DFT results

TiMg$_2$Ba$_2$P$_4$ (P4$_2$/mcm) by r2SCAN+rVV10 → density 3.59 g/cm³, energy relative to competing phases 82 meV/atom, cohesive energy E$_c$ 4.14 eV/atom